DFT results

DSH gives Cd substituting for Si in diamond cubic Si (space group Fd-3m) (1 in 54) (remark: doubtful) a net spin moment of the cell of 2 μB.
HLE17 gives antimony substituting for sulfur (Sb_S) (next to 2 Te and 1 Zr) in a sheet of S4TeZr (1 out of 48) a net spin moment of the cell of 1 μB and a largest spin moment on one atom of 0.350 μB.
HSE06 hybrid DFT predicts that strontium substituting for lanthanum (Sr_La) in InLaO3 (space group P63/mmc) (1 out of 6) has a net spin moment of the cell of 1 μB and a largest spin moment on one atom of 0.106 μB.
PBE0 gives P substituting for Se (next to 4 Mg) in Mg2HgZn2Se5 (space group I-4m2) (1 in 25) a net spin moment of the cell of 1 μB and a largest spin moment on one atom of 0.280 μB.
r2SCAN meta-GGA predicts that a neutral chlorine-site vacancy (V_Cl) in ClI2Li3 (space group Imm2) (30 atoms per supercell) has a net spin moment of the cell of 1 μB and a largest spin moment on one atom of 0.072 μB.
DFT-LDA gives a neutral arsenic-site vacancy (V_As) (site 1 of 6) in Al5As6In2Sb (space group Cm) (42 atoms per supercell) (remark: doubtful: the moment doesn't fit the electron count, so bands are partly filled on this k-mesh) a net spin moment of the cell of 0.601 μB and a largest spin moment on one atom of 0.140 μB.
WC predicts that a neutral hydrogen-site vacancy (V_H) (6-fold site) in a sheet of ClH2La (72 atoms per supercell) has a net spin moment of the cell of 1 μB and a largest spin moment on one atom of 0.228 μB.
GGA-PBEsol gives iodine substituting for sulfur (I_S) (site 1 of 3) in orthorhombic Cu2GeS4Zn (1 out of 16) (remark: doubtful: the moment doesn't fit the electron count, so bands are partly filled on this k-mesh) a net spin moment of the cell of 0.631 μB and a largest spin moment on one atom of 0.098 μB.